Calculated properties

| compound | system | theory | remark | log10 of the reaction probability per collision from the gas (300 °C, if the layer doesn't block it) |
|---|---|---|---|---|
| N2* → 2 N* on NH-precovered Ir(111) (3.9 NH/nm²) | supercell area of 1.03 nm² | harmonic transition-state theory on rev-vdW-DF2 | this method missed its lab check on clean surfaces' barriers; the barrier may be far too high, as the path may not begin at the reactant's lowest pose; counts from the reactant's rearranged layer; the top may be too high, as its layer is in a higher form than the reactant's; the search may have missed a lower arrangement of the layer | -23.8 |